DFT (PBEsol) predicts that the (110) surface of Mg2ZrIr3 in Cmmm has a surface energy of 2.3 J/m².

DFT (r2SCAN) gives CaZnO2 in Pnma a shear modulus of 64 GPa and a Young's modulus of 160 GPa.

r2SCAN+rVV10 predicts that the (112) surface plane of Ga2SiTe in I-42d (remark: may be polar) has a surface energy of 0.9 J/m².

DFT (r2SCAN) predicts that LiCaBi in Pnma has a computed band gap of 0.9 eV.

DFT (r2SCAN) gives the (111) surface plane of YNiRh2B in P4/mmm (non-spin-polarized) a surface energy of 2.1 J/m².

DFT (r2SCAN) predicts that the (0001) surface plane of Sn2Se3 (tin sesquiselenide) in P-3m1 (remark: on (0001), C nearest to Sn, O to Se and Sn) has a barrier to splitting adsorbed CO2 in r2SCAN of 3.85 eV, a barrier to splitting gaseous CO2 in r2SCAN of 3.783 eV and a transition-state energy for splitting CO2 in r2SCAN of 3.78 eV.

DFT (r2SCAN) gives inverse spinel Mn2FeO4 in Imma a density of 5.00 g/cm³, an energy above competing phases of 19 meV/atom, a cohesive energy of 5.13 eV/atom and a states at Fermi level of 0.06 per eV per atom.

r2SCAN+rVV10 predicts that La3HfO in Pm-3m has a bulk modulus of 69 GPa.

DFT (r2SCAN) gives YZr2N3 in P-3m1 a volume of 13 Å³ per atom.

r2SCAN+rVV10 gives Cs2ZrO3 (cesium metazirconate) in Cmcm a bulk modulus of 51 GPa.

DFT (r2SCAN) predicts that BiSc3Te2 in R-3m has a shear modulus of 38 GPa and a Young's modulus of 95 GPa.

DFT (r2SCAN) gives Gd3WO6(BO3) in P63 a bulk modulus of 134 GPa.

DFT (r2SCAN) predicts that Ba6TiNb4O18 in R-3m (non-spin-polarized) has an energy of formation of -3.2 eV per atom.

r2SCAN+D4 predicts that La4P2I3 in P-3m1 has an energy of formation of -1.8 eV per atom.

DFT (r2SCAN) gives YNi3Si2 in C2/m a bulk modulus of 155 GPa.

DFT (r2SCAN) gives Tc3Si in Immm a shear modulus of 128 GPa and a Young's modulus of 336 GPa.

r2SCAN+rVV10 gives Sr2PdCu in P21/m a shear modulus of 19 GPa and a Young's modulus of 50 GPa.

DFT (r2SCAN) predicts that the (31-1) surface plane of Pd8AgAu2 in C2/m has a work function of 4.9 eV.

r2SCAN+rVV10 gives the (10-11) surface plane of hcp copper a surface energy of 2.0 J/m². In the lab, Cu (fcc, Fm-3m) shows a mean surface energy of 1.7 J/m².

DFT (r2SCAN) gives the (110) surface of Li2PdSb in F-43m (remark: on (110), O next to Li, H to Pd) a barrier to splitting adsorbed H2O in r2SCAN of 0.39 eV, a transition-state energy for splitting H2O in r2SCAN of -0.53 eV and an energy of H2O's fragments side by side in r2SCAN of -1.34 eV.

r2SCAN+rVV10 predicts that BeRu15C64O64 in C2/m has a net moment of 0.0 μB per atom.

hybrid DFT (HSE06) gives CdBe2Se3 in Fdd2 a net moment of 0.0 μB per atom.

DFT (r2SCAN) predicts that Zr5Al3C in P63/mcm has an elongation of the equilibrium shape of 1.05, a flatness of the equilibrium shape of 1, a share of the equilibrium shape on its main form of face of 32 %, a mean surface energy of the equilibrium shape of 1.82 J/m², a formation energy of a 5 nm particle of -0.305 eV per atom and a sphericity of the equilibrium shape of 0.97.

the study of doping limits (r2SCAN, against HSE06's band edges) predicts that ZnO2 in Pa-3 has a n-type doping limit below the conduction-band bottom of 2.48 eV and a p-type doping limit above the valence-band top of -0.65 eV.

rev-vdW-DF2 gives SnMoO2 in P3m1 a volume of 14 Å³ per atom.

HSE06+D3 predicts that wurtz-stannite AgCd2GaS4 has a computed band gap of 2.3 eV. Experiment gives it an optical gap of 2.15 eV (orthorhombic, 300 K).

DFT (r2SCAN) gives the (0001) surface plane of Ti3VAl2N2 in P3m1 a surface energy of 2.3 J/m².

r2SCAN+U+rVV10 predicts that CdFeCl4 in P-42c has a shear modulus of 4 GPa and a Young's modulus of 12 GPa.

DFT (r2SCAN) gives Ca2AgSbO6 in P21/c an energy of formation of -2.0 eV per atom.

DFT (r2SCAN) gives ThTa2O7 in Cmcm a volume of 12 Å³ per atom.

DFT (r2SCAN) predicts that YTaN2 in Pnma has a shear modulus of 154 GPa and a Young's modulus of 378 GPa.

DD-r2SCANH with spin-orbit coupling gives Ba3Hf2O7 in I4/mmm an excess of the least direct gap over the band gap by DD-r2SCANH of 0.05 eV.